InGaAl2N4 (P-42m, #111), +4.5% biaxial (100) strain at constant perpendicular cell length
functional: HSE06@PBE
computed band gap: 2.54 eV

BaFe2TiO6 (R3, #146), +1% axial strain in the [0001] direction
functional: HSEsol
computed band gap: 3.00 eV